{"formula": "interstitial H near the interface of amorphous ZrO2 on amorphous Al2O3", "case": "2.8 Å into the amorphous ZrO2 from interface 1, bonded to 1 O at charge +1, bonded to 2 Zr at charge -1", "xc": "r²SCAN", "remark": "one site in one model; a metastable level in HSE06; the glass itself may hold the carrier; the H stays a proton, with its electrons on the stack's own atoms; its depth differs with its charge; the same calculation in HSE06 missed its lab check", "transition level above valence band of amorphous ZrO2 (+1/0) [eV]": 3.86}